First-principles data

crystal, system, theory, remark, result
"interstitial Ag impurity in hydrogenated silicon carbonitride dielectric (amorphous SiCN:H, [H] = 21 at.%)", "in the -1 charge state, mean over the most stable site of each cell", r2SCAN, the glass is a bond-switching model; the guest binds to a flaw of the glass in some cells, Bader charge of Ag 0.06 e; net spin moment 0.0 μB
Ag_i in a-SiBCN:H (8% H), "in the -1 charge state, mean over the most stable site of each cell", r2SCAN, the glass is a bond-switching model; the guest binds to a flaw of the glass in some cells, Bader charge of Ag 0.50 e; net spin moment 0.0 μB
Ag interstitial in a-TiB2, "inserted into the largest voids, then relaxed, average over sites", r2SCAN, a learned potential made the glass, Bader charge of Ag (at rest) -0.14 e; Bader volume of Ag (at rest) 16.3 Å³; magnetic moment of Ag (at rest) 0 μB; distance from Ag to its nearest atom (at rest) 2.21 Å
excess Ag atom dissolved in OSG (SiCOH) with 1 methyl : 3 Si, "+1 charge state, average over supercells", r2SCAN, the glass is a bond-switching model, Bader charge of Ag (at the transition state of migration) 0.74 e; net spin moment (at the transition state of migration) 0.0 μB; distance from Ag to its nearest atom (at the transition state of migration) 2.26 Å; strain energy of the glass (at the transition state of migration) 0.47 eV
one Ag interstitial in FSG (SiOF) with 7% F, "in the -1 charge state, mean over the most stable site of each cell", r2SCAN, the glass is a bond-switching model, Bader charge of Ag -0.09 e; net spin moment 0.0 μB